| Formula | Space group | Functional | Result |
|---|---|---|---|
| YMgRh$_4$ | F$\bar{4}$3m | r²SCAN | Drude plasma frequency 4.55 eV; RMS Fermi velocity 4.60 ×10⁵ m/s; electrical resistivity times electron MFP 11.6 ×10⁻¹⁶ Ω m² |
| ScCoRu | Imma | r²SCAN | Drude plasma frequency 3.77 eV; RMS Fermi velocity 4.17 ×10⁵ m/s; electrical resistivity times electron MFP 15.4 ×10⁻¹⁶ Ω m²; lowest free-carrier plasma energy 2.97 eV; largest principal plasma frequency 4.28 eV; product of bulk resistivity and mean free path (ρ$_{0λ}$) along the optimal axis 12.1 ×10⁻¹⁶ Ω m² |